Calculated properties

DFT-PBEsol run on monoclinic FrVTe2 in C2/c, (001) surface, 8.5 Å thick film finished: work function = 3.86 eV
DFT-HSE06 run on trigonal HfPd3Al2 in P-3m1, (10-10) surface, 7.7 Å thick film finished: work function = 3.57 eV
optB88-vdW run on Sc2NiAl4Si2, (001) film, about 9 Å thick (on the ordered crystal's own axes), with Mg for the outermost Sc (remark: doubtful) finished: work function = 3.17 eV
DFT-PBEsol run on α-TiPd, (100) surface, 9.1 Å thick film finished: work function = 4.30 eV
DFT-r2SCAN run on orthorhombic InPd4Sb3 in Imm2, (010) surface, 16.8 Å thick film finished: work function = 4.89 eV
DFT-PBEsol run on tetragonal Mg2Y3In in P4/mmm, (110) surface, 10.6 Å thick film finished: work function = 3.75 eV
rev-vdW-DF2 run on cubic Pt3In8Ga in Pm-3m, (111) surface, 7.4 Å thick film finished: work function = 4.34 eV
r2SCAN+SOC run on monoclinic Zr2VN2 in C2/m, (001) surface, 11.0 Å thick film finished: work function = 3.72 eV
r2SCAN+rVV10 run on Hf2CoNi6 in C2/m, (001) surface, 11.9 Å film finished: work function = 4.96 eV
v2-sregTM run on Mg2Ir2Al in Immm, (010) surface, 11.1 Å film finished: work function = 3.94 eV
rVV10 run on monoclinic OsTlOCl4 in C2/m, atomically thin sheet, 2L finished: work function = 6.67 eV
r2SCAN+SOC run on hexagonal Hf4AuGaN2 in P-6m2, (11-20) surface, 8.0 Å thick film finished: work function = 3.42 eV
r2SCAN+D3(BJ) run on tetragonal Nb3Se2 in I4/mmm, atomically thin sheet, 2L (remark: doubtful) finished: work function = 4.00 eV
DFT-r2SCAN run on tetragonal Cr3Si4 in I4/mmm, (110) surface, 6.4 Å thick film finished: work function = 4.52 eV
r2SCAN+SOC run on hexagonal Au2Ga2Sn in P63/mmc, (0001) surface, 19.1 Å thick film finished: work function = 4.18 eV
DFT-PBEsol run on Hf2Co3Ge, (10-10)-oriented slab, ≈9-Å-thick layer, indices in the ordered crystal's lattice basis finished: work function = 4.11 eV
DFT (LDA) run on tetragonal Au2GaSb in I-42d, (110) surface, 6.4 Å thick film (remark: doubtful: the cell's symmetry or starting geometry may have kept it from a lower structure) finished: work function = 4.76 eV
DFT (LDA) run on CaLa2Te3 in P-3m1, (10-10) surface, 11.7 Å film finished: work function = 3.48 eV
MS1 run on monoclinic Hf3TaSe4Te4 in Cm, atomically thin sheet, 2L finished: work function = 4.80 eV
DFT-r2SCAN run on tetragonal Ba2ScO4 in I4/mmm, (001) surface, 13.2 Å thick film finished: work function = 4.32 eV
DFT-r2SCAN run on monoclinic Sr2Ni2As2N in C2/m, (010) surface, 5.9 Å thick film finished: work function = 3.69 eV
DFT-PBEsol run on tetragonal ScZr4In5 in P4/mmm, (110) surface, 8.8 Å thick film finished: work function = 3.90 eV
DFT-r2SCAN run on rhombohedral ZrTa2WC4 in R3m, (11-20) surface, 7.9 Å thick film finished: work function = 3.75 eV
DFT-PBEsol run on tetragonal HfWO4 in P4/nmm, (100) surface, 7.1 Å thick film (remark: doubtful: the cells may differ in a second way, such as a distortion that only some of them made, so their differences needn't come from the stated change) finished: work function = 3.59 eV
DFT-r2SCAN run on SrTaIr in P4/nmm, (100) surface, 9.0 Å film finished: work function = 3.26 eV
optB88-vdW run on orthorhombic YRu2CP in Cmcm, (100) surface, 7.5 Å thick film finished: work function = 4.37 eV
DFT-r2SCAN run on Y4NbN5 in I4, (100) surface, 11.2 Å film finished: work function = 2.06 eV
r2SCAN+D3(BJ) run on ZnP2 in Pna21, (010) surface, 10.2 Å film finished: work function = 4.82 eV
DFT-HSE06 run on tetragonal MnFe3Ni2 in P4mm, (110) surface, 6.0 Å thick film (remark: doubtful) finished: work function = 4.38 eV
HSEsol run on tetragonal Y2PtAg in P4/mmm, (110) surface, 7.4 Å thick film finished: work function = 3.23 eV
r2SCAN+rVV10 run on orthorhombic MoRu2Ni in Imm2, (100) surface, 8.1 Å thick film finished: work function = 4.46 eV
DFT (LDA) run on monoclinic ZrNbNiP in P21/m, (010) surface, 5.3 Å thick film finished: work function = 3.96 eV